According to r2SCAN ΔSCF, a complex of a sulfur-on-carbon substitution and an oxygen interstitial in 4H-SiC (4H polytype, charge 0, on the C site with 4 Si at 1.89 Å, atom: Si with 1 O at 1.74 Å, 3 C at 1.88 to 1.94 Å and 1 S at 2.27 Å, 1.7 Å from the defect) (remark: such values missed their lab check; the frozen core may make Si's shifts 10 to 20% too large) has a Si 2p XPS chemical shift vs. the equivalent site in the defect-free crystal of 0.37 eV, a Si 2p core-level shift with respect to the site-averaged pristine bulk value of 0.39 eV, an initial-state contribution to the Si 2p core-level shift relative to the same site in the perfect crystal of 0.38 eV and a final-state relaxation contribution to the Si 2p BE shift from the perfect-lattice value at the same site of -0.01 eV.
At the HSE06 ΔSCF level, a Si atom (bonded to 1 B at 2.05 Å and 3 Si at 2.38 to 2.39 Å; bonded to the added B; 1.7 Å into the Si from the Si/SiO2 interface at the channel's upper face) at a Si dangling bond (backed by two Si and one O) with B in place of the Si (charge 0; 1.0 Å into the Si from the Si/SiO2 interface at the channel's upper face) in a stack of Si(001)/SiO₂/HfO₂ stack (remark: atoms' shifts narrowly missed their lab check; one small model of the interface; the frozen core made Si's shifts 12% too large in test molecules) shows a Si 2p BE shift (zero at the mean line inside defect-free Si) of -0.14 eV.
According to PBEsol ΔSCF on HSE06 geometries, a Si atom (bonded to 1 H at 1.65 Å, 2 Si at 2.33 Å and 2 Ge at 2.37 to 2.57 Å; bonded to the added H; 1.0 Å into the Si from the interface) at interstitial H (charge -1; 1.9 Å into the Si from the interface) in a stack of pseudomorphic Ge on Si(001) (remark: atoms' shifts narrowly missed their lab check; one small model of the interface; the frozen core made Si's shifts 12% too large in test molecules) has a Si 2p binding energy shift with respect to the same atom without the defect of -0.37 eV, an initial-state component of the Si 2p CLS vs. the same atom in the defect-free cell of -0.41 eV and a contribution of final-state screening to the silicon 2p XPS shift compared with the same atom without the defect of 0.04 eV.
At the r2SCAN ΔSCF on HSE06 geometries level, a Si atom (bonded to 2 O at 1.62 to 1.66 Å and 2 Si at 2.34 Å; bonded to the added O; 1.3 Å into the Si from the interface) at a regular Si-Si bond with added O (charge 0; 1.1 Å into the Si from the interface) in a stack of (001) silicon with a nitrided SiO₂ dielectric (remark: atoms' shifts narrowly missed their lab check; one small model of the interface; the frozen core made Si's shifts 12% too large in test molecules) shows a Si 2p BE shift (zero at the mean line inside defect-free Si) of 1.79 eV.
According to r2SCAN ΔSCF on HSE06 geometries, a Si atom (bonded to 3 O at 1.62 to 1.65 Å and 1 Ga at 2.49 Å; 2.9 Å from the defect's centre; 1.7 Å into the amorphous SiO2 from the interface at the Ga face (0001) of GaN) at an O vacancy with added H (charge -1; 0.9 Å into the amorphous SiO2 from the interface at the Ga face (0001) of GaN) in a stack of GaN capped with SiO₂ on its polar surfaces (remark: atoms' shifts narrowly missed their lab check; one small model of the interface; atoms move off their sites; the frozen core made Si's shifts 12% too large in test molecules) has a Si 2p binding energy shift with respect to the same atom without the defect of -1.34 eV.
At the r2SCAN ΔSCF on HSE06 geometries level, a Si atom (bonded to 4 O at 1.62 to 1.63 Å; 1.8 Å from the defect's centre; 4.2 Å into the amorphous Si4O5N2 from the interface) at an N vacancy (charge 0; spin moment 1 μB; 3.0 Å into the amorphous Si4O5N2 from the interface) in a stack of (001)Si/Si₄O₅N₂ structure (remark: atoms' shifts narrowly missed their lab check; one small model of the interface; the mean of any spin-split line; atoms move off their sites; the frozen core made Si's shifts 12% too large in test molecules; includes this model's interface dipole) shows a Si 2p BE shift (zero at the mean line inside defect-free Si) of 3.67 eV.
At the r2SCAN ΔSCF on HSE06 geometries level, a Si atom (bonded to 3 O at 1.62 to 1.65 Å and 1 Si at 2.56 Å; 1.3 Å from the defect's centre; 1.7 Å into the amorphous SiO2 from the interface) at an O vacancy (charge 0; 2.2 Å into the amorphous SiO2 from the interface) in a stack of SiO₂ on the (001) surface of Si₀.₅Ge₀.₅ constrained in plane to the silicon lattice (remark: atoms' shifts narrowly missed their lab check; one small model of the interface; the alloy is an ordered stand-in; the frozen core made Si's shifts 12% too large in test molecules; includes this model's interface dipole) shows a Si 2p binding energy minus its average over interior sites of the Si₀.₅Ge₀.₅ without the defect of 3.25 eV.
At the HSE06 ΔSCF level, a Si atom (bonded to 4 C at 1.85 to 1.93 Å; 1.8 Å from the defect's centre; 1.4 Å into the 4H-SiC from the interface at the C face (000-1) of 4H-SiC) at a C dangling bond (backed by three Si) (charge 0; spin moment 1 μB; 1.0 Å into the 4H-SiC from the interface at the C face (000-1) of 4H-SiC) in a stack of nitrided SiO2 on the polar faces of 4H-SiC (remark: atoms' shifts narrowly missed their lab check; one small model of the interface; the mean of any spin-split line; the frozen core made Si's shifts 12% too large in test molecules) shows a Si 2p binding energy shift with respect to the same atom without the defect of -0.04 eV.
At the PBEsol ΔSCF on HSE06 geometries level, a Si atom (bonded to 4 O at 1.53 to 1.78 Å; 2.6 Å from the defect's centre; 3.3 Å into the amorphous SiO2 from the interface) at an O vacancy (charge +2; 3.0 Å into the amorphous SiO2 from the interface) in a stack of o-Hf₀.₅Zr₀.₅O₂(100) on a-SiO₂ (remark: atoms' shifts narrowly missed their lab check; one small model of the interface; the alloy is an ordered stand-in; the frozen core made Si's shifts 12% too large in test molecules) shows a Si 2p binding energy shift relative to the average inside the defect-free amorphous SiO₂ of 1.72 eV, an initial-state component of the Si 2p binding-energy shift, referenced to the average peak position inside the pristine a-SiO₂ of 1.89 eV and a final-state relaxation component of the silicon 2p photoemission shift from the average line inside the amorphous SiO₂ before the defect is introduced of -0.17 eV.
According to HSE06 ΔSCF on r2SCAN geometries, a complex of a germanium-on-zirconium substitution and a silicon-on-zirconium substitution in monoclinic ZrO₂ [P2₁/c, No. 14] (charge 0, atom: Si with 4 O at 1.65 to 1.71 Å, part of the defect) (remark: such values missed their lab check; the frozen core may make Si's shifts 10 to 20% too large) has a Si 2p BE shift referenced to the silicon-on-zirconium defect with charge 0 of -0.22 eV.
At the HSE06 ΔSCF level, a Si atom (bonded to 3 O at 1.62 to 1.65 Å and 1 Si at 2.56 Å; 1.3 Å from the defect's centre; 1.7 Å into the amorphous SiO2 from the interface) at an O vacancy (charge 0; 2.2 Å into the amorphous SiO2 from the interface) in a stack of SiO₂ on the (001) surface of Si₀.₇₅Ge₀.₂₅ constrained in plane to the silicon lattice (remark: atoms' shifts narrowly missed their lab check; one small model of the interface; the alloy is an ordered stand-in; the frozen core made Si's shifts 12% too large in test molecules; includes this model's interface dipole) shows a Si 2p binding energy minus its average over interior sites of the Si₀.₇₅Ge₀.₂₅ without the defect of 3.20 eV.
At the HSE06 ΔSCF on r2SCAN geometries level, a complex of an aluminum-on-lanthanum substitution and a silicon-on-lanthanum substitution in A-type La₂O₃ (charge -1, atom: Si with 3 O at 1.72 to 1.79 Å, part of the defect) (remark: such values missed their lab check; the frozen core may make Si's shifts 10 to 20% too large) shows a Si 2p BE shift referenced to the silicon-on-lanthanum defect with charge +1 of -1.57 eV.
At the PBEsol ΔSCF on HSE06 geometries level, a Si atom (bonded to 3 O at 1.66 to 1.71 Å and 1 Hf at 3.08 Å; 1.3 Å from the defect's centre; 0.7 Å into the amorphous SiO2 from the interface) at an O vacancy (charge 0; 0.6 Å into the amorphous SiO2 from the interface) in a stack of monoclinic HfO₂(001)/amorphous SiO₂ stack (remark: atoms' shifts narrowly missed their lab check; one small model of the interface; the frozen core made Si's shifts 12% too large in test molecules) shows a Si 2p binding energy shift relative to the average inside the defect-free amorphous SiO₂ of -2.03 eV, an initial-state component of the Si 2p binding-energy shift, referenced to the average peak position inside the pristine a-SiO₂ of -1.02 eV and a final-state relaxation component of the silicon 2p photoemission shift from the average line inside the amorphous SiO₂ before the defect is introduced of -1.01 eV.
According to HSE06 ΔSCF, a Si atom (bonded to 3 Si at 2.40 to 2.46 Å; 0.0 Å from the defect's centre; 0.2 Å into the Si from the Si/SiO2 interface at the channel's upper face) at a Si dangling bond (backed by three Si) (charge -1; 0.2 Å into the Si from the Si/SiO2 interface at the channel's upper face) in a stack of Si(001)/SiO₂/Al₂O₃ stack (remark: atoms' shifts narrowly missed their lab check; one small model of the interface; the frozen core made Si's shifts 12% too large in test molecules) has a Si 2p BE shift (zero at the mean line inside defect-free Si) of -1.24 eV.
According to PBEsol ΔSCF on HSE06 geometries, a Si atom (bonded to 4 O at 1.57 to 1.77 Å; 2.7 Å from the defect's centre; 5.1 Å into the amorphous SiO2 from the interface) at an O vacancy with added H (charge +3; 4.6 Å into the amorphous SiO2 from the interface) in a stack of amorphous SiO2 on amorphous InGaZnO4 (model 2) (remark: atoms' shifts narrowly missed their lab check; one small model of the interface; includes a wider rearrangement of the stack; atoms move off their sites; the passivant doesn't stay bonded at the defect; the frozen core made Si's shifts 12% too large in test molecules) has a Si 2p binding energy shift relative to the average inside the defect-free amorphous SiO₂ of 2.08 eV, an initial-state component of the Si 2p binding-energy shift, referenced to the average peak position inside the pristine a-SiO₂ of 2.22 eV and a final-state relaxation component of the silicon 2p photoemission shift from the average line inside the amorphous SiO₂ before the defect is introduced of -0.14 eV.
At the r2SCAN ΔSCF level, a Si atom (bonded to 2 O at 1.62 to 1.63 Å and 2 Pt at 2.29 to 2.33 Å; 2.1 Å into the amorphous SiO2 from the electrode's outer plane) in a stack of amorphous SiO₂ sandwiched between two Pt(111) electrodes (remark: atoms' shifts narrowly missed their lab check; one small model of the interface; the stack has a lower, rebuilt form; the shift's zero is unsure by a few tenths of an eV; the frozen core made Si's shifts 12% too large in test molecules) shows a Si 2p binding energy shift relative to the average in amorphous SiO₂ at 3 to 5.5 Å from the metal of -1.70 eV.
At the r2SCAN ΔSCF level, a complex of a silicon-on-gallium substitution and a zinc-on-gallium substitution in GaN (charge 0, atom: Si with 4 N at 1.74 to 1.79 Å, part of the defect) (remark: such values missed their lab check; the frozen core may make Si's shifts 10 to 20% too large) shows a Si 2p BE shift referenced to the silicon-on-gallium defect with charge +1 of -0.51 eV, an initial-state Si 2p binding-energy shift with respect to the Si_Ga defect with charge +1 of -0.52 eV and a final-state contribution to the Si 2p core-level shift relative to Si on the Ga site in charge state +1 of 0.01 eV.
According to PBEsol ΔSCF on r2SCAN geometries, a Si atom (bonded to 2 O at 1.63 to 1.70 Å and 2 N at 1.64 to 1.76 Å; bonded to the added N; 2.1 Å into the amorphous SiO2 from the electrode's outer plane) at N on O's site (1.9 Å into the amorphous SiO2 from the electrode's outer plane) in a stack of amorphous SiO2 between TiN(001) electrodes with 1.7 more O per nm² (remark: atoms' shifts narrowly missed their lab check; one small model of the interface; the shift's zero is unsure by a few tenths of an eV; the frozen core made Si's shifts 12% too large in test molecules) has a Si 2p XPS chemical shift from the mean binding energy 3–5.5 Å from the metal electrode in defect-free amorphous SiO₂ of -1.44 eV, an initial-state Si 2p binding-energy shift with respect to the mean peak position 3–5.5 Å from the metal in amorphous SiO₂ without the defect of -0.57 eV and a total minus initial-state Si 2p binding-energy shift, both referenced to the average 3–5.5 Å from the metal in amorphous SiO₂ without the defect of -0.87 eV.